Simulation summary

r2SCAN+rVV10 run on NaLi10Ca4NbSi4S20 (I222), (100) surface finished: semi-local DFT ionization potential (IP) = 6.67 eV, semilocal EA = 4.75 eV
r2SCAN+rVV10 run on KBaBiB2O6(001) surface (C2/m, monoclinic), against: Si finished: semi-local DFT ionization potential (IP) = 4.12 eV, semilocal EA = 0.65 eV